PPd$_{5}$Si [P4/mmm], same cell size and shape as Ni$_{5}$SiP / DFT-r2SCAN / mean nearest-neighbour (NN) spacing: 2.279 Å / average first-shell bond length around the Pd site: 2.459 Å
H$_{6}$IrLiSr [F$\bar{4}$3m] / DFT (LDA) / VRH Poisson's ratio: 0.332 / longitudinal sound velocity v$_{l}$ (polycrystalline): 3.739 km/s / transverse sound velocity v$_{t}$ of the polycrystalline aggregate: 1.874 km/s / θ$_{D}$ from elastic constants: 288.2 K
SrMg2Cu2 [I4/mmm] / optB88-vdW (remark: without LO-TO splitting) / highest Γ-point phonon frequency: 277 cm⁻¹
Au$_{4}$ScZr$_{3}$ [I4mm] / DFT-HSE06 / heat of formation: -0.59 eV/atom
AgBaSc$_{2}$Zn [I4mm] / DFT-r2SCAN / density of states within about 0.2 eV of the Fermi energy: 1.107 states/eV per atom
Al$_{2}$BiP [I$\bar{4}$2d], ε_[001] = -3%, uniaxial / DFT-HSE06 / theoretical minimum direct energy gap: 1.260 eV
SSeSn$_{3}$ [Cmcm] / DFT-r2SCAN / volume: 26.9 Å³ per atom
In3Ga2Al2As7 [R3m], on the lattice of In3Ga2Al2P7 / DFT-HSE06 / theoretical minimum direct energy gap: 1.330 eV
IrPtNi2Ge2 [P4mm] / PET-OMat-S (machine-learned potential) / compression modulus: 200 GPa
GeO$_{4}$Zn$_{2}$ [Cmmm] / MS2 / theoretical bandgap: 1.42 eV; vs experiment: GeO4Zn2 (R-3): band gap = 4.68 eV
H$_{4}$Lu$_{2}$S$_{2}$Sr [I4/mmm], ε_[100] = +0.5%, uniaxial / DFT-HSE06 / theoretical bandgap: 1.23 eV
CdO$_{3}$Sr$_{2}$ [P$\bar{3}$m1] / DFT-PBEsol (remark: without LO-TO splitting) / highest Γ-point phonon frequency: 437 cm⁻¹